Computed values

* Ru2PtAl3 (P4/mmm): SevenNet-l3i5 (machine-learned potential) E_f -0.9 eV/atom
* Mo4CoNi3Si4 (Pm): MACE-MPA-0 (machine-learned potential) E_f -0.5 eV/atom
* ScNi2Zn (P4/mmm): DFT-r2SCAN E_f -0.4 eV/atom
* VHg (Pm-3m): vdW-DF-cx (remark: not the ground state; doubtful: it includes the strain energy of another functional's geometry) E_f 0.3 eV/atom
* TaMoPt4 (Pmmm): DFT-PBEsol E_f -0.6 eV/atom
* Zr5In2Ge (I4/mmm): DFT-r2SCAN E_f -0.4 eV/atom
* CaLaAuSSe2 (Cmcm): PET-MAD-S 1.6 (machine-learned potential) E_f -1.7 eV/atom
* Ni2Se3 (P21/m): DFT-PBEsol E_f -0.3 eV/atom
* Li9Mg2CoO3 (P-3m1): DFT-r2SCAN (remark: doubtful: the run may have ended in a false, metastable or unconverged electronic or spin state) E_f -0.7 eV/atom
* ZrTi7S8 (P-6m2): DFT-r2SCAN E_f -1.7 eV/atom
* Pu2Co (P-62m): DFT-PBEsol E_f -0.1 eV/atom
* Cd4SnTe5 (R-3m): DFT-PBEsol E_f -0.3 eV/atom
* Cs2Na2HgSb2 (R-3m): PET-MAD-S 1.6 (machine-learned potential) E_f -0.5 eV/atom
* Ni2Cu3Au3 (P2/m): DFT-PBEsol E_f 0.1 eV/atom
* WHfS2Te2 (P-3m1): HSE06+D3(BJ) (remark: doubtful: it includes the strain energy of another functional's geometry) E_f -0.7 eV/atom
* MnB4 (Immm): DFT-r2SCAN E_f -0.2 eV/atom